DFT results

CaS4Sn3 (Pm) by r2SCAN and r2SCAN+rVV10 → index of refraction (polarization at polar angle 11° from z, azimuth 180° from x) 3.462, index of refraction (polarization at polar angle 79° from z, azimuth 0° from x) 3.686, index of refraction for b-polarized light 3.839
half-Heusler NiSbSc by HSE06 → ε∞ 15.3, refr. index 3.91, refractive index anisotropy (Δn) 0.000, reflectivity below the band gap 0.351, electronic dipole polarizability 11.1 Å³ per formula unit
anti-ReO3 tricopper nitride by r2SCAN → phonon-induced slope of Eg(T) at 300 K without thermal expansion 0.08 meV/K, explicit (electron-phonon) part of the zero-point shift of Eg 4 meV, phonon-induced band gap shift at 300 K (fixed lattice, including zero-point motion) 24 meV
Ni2Sc2Sn (P4/mbm) by r2SCAN → average self-force constant of Sc 102 N/m, average self-force constant of Ni 76 N/m, average self-force constant of Sn 105 N/m
Al3MnS8Zn2 (R-3m) by r2SCAN → root mean square atomic displacement (Zn, ∥ c, 298 K) 0.093 Å, Zn RMS displacement ⊥ c at 298 K 0.092 Å, root mean square atomic displacement (Mn, ∥ c, 298 K) 0.078 Å, Mn RMS displacement ⊥ c at 298 K 0.087 Å, root mean square atomic displacement (Al, ∥ c, 298 K) 0.091 Å, Al RMS displacement ⊥ c at 298 K 0.088 Å
MgIn2HfO6 (R3) by r2SCAN (remark: signs depend on the cell's orientation) → r33 (ionic) -2.64 pm/V, r13 (ionic) -1.64 pm/V, r11 (ionic) -1.15 pm/V, r51 (ionic) -0.44 pm/V, r41 (ionic) 0.25 pm/V, r22 (ionic) 0.17 pm/V
GaO6Sc2V (R3) by r2SCAN+U → root mean square atomic displacement (O, ∥ c, 298 K) 0.079 Å, O RMS displacement ⊥ c at 298 K 0.072 Å
hexagonal WSi2 (P6222) by r2SCAN → tungsten phonon band centre 166 1/cm, silicon phonon band centre 333 1/cm
S3SbY (P21/m) by HSE06 with spin–orbit coupling → intrinsic conductivity normalised by the scattering time τ along the axis of highest σ at 900 K 0.0041 ×10¹⁸ per Ω m s, undoped conductivity-to-relaxation-time ratio in the second most conductive principal direction at 900 K 0.0015 ×10¹⁸ per Ω m s, electrical conductivity divided by relaxation time (undoped, third-best conducting axis, 900 K) 0.00078 ×10¹⁸ per Ω m s
Ba2Te3 (P-1) by r2SCAN+rVV10 → frequency of the highest phonon mode 147 1/cm, highest zone-center longitudinal optical phonon frequency 147 1/cm, mean phonon frequency 80 1/cm, Debye temp. (from avg. phonon frequency) 153 K, width of the widest forbidden frequency range between phonon bands 0 1/cm, zero-point energy 14.8 meV atom⁻¹
Li6Nb2O7 (P-1) by r2SCAN → formation energy per atom -2.44 eV atom⁻¹
Gd3O6Y (R-3), temperature: 600 K by r2SCAN → intragrain lattice thermal conductivity along a for a grain size of 100 nm 3.3 W/mK, grain-interior phonon thermal conductivity parallel to b at 100 nm grain size 3.3 W/mK, κL ∥ c (within one 100 nm grain) 3.0 W/mK